First-principles data

| Crystal | Space group | System | Functional | Result |
|---|---|---|---|---|
| Mg2Pb3S5 | #166 | +2% [1-100] uniaxial strain | r2SCAN | minimum optical phonon frequency ω_min at the Γ point (imaginary modes negative) 35.45 cm-1 |
| YNi4Si | #65 | - | HISS | minimum optical phonon frequency ω_min at the Γ point (imaginary modes negative) 102.8 cm-1 |
| ordered Cd0.5Zn0.5Sn0.5Ge0.5O2 | #6 | +1.5% shear deformation between [010] and [001] | r2SCAN | minimum optical phonon frequency ω_min at the Γ point (imaginary modes negative) 55.34 cm-1; orientationally averaged electronic relative permittivity ε_r,∞ 7.591; zero-frequency electronic refractive index (directional average) 2.755 |
| WO3 | #113 | (100) biaxial strain, ε = -2.25% | HSE06 | minimum optical phonon frequency ω_min at the Γ point (imaginary modes negative) 53.77 cm-1 |